Calculated properties

| crystal | space group | functional | formation energy [eV/atom] |
|---|---|---|---|
| silver magnesium copper selenide (AgMgCuSe₂) | No. 13 | r2SCAN | -0.58 |